the study of a defect in HSE06 (in r2SCAN's lattice) gives Ga_Mg in MgScReN4 (space group Imma) an EC − ED for Ga (HSE06) of 0.15 eV, an acceptor transition level of the defect above the valence band maximum (HSE06) of 2.65 eV and a HSE06 depth of the defect's deepest level from the nearer band edge of 0.15 eV.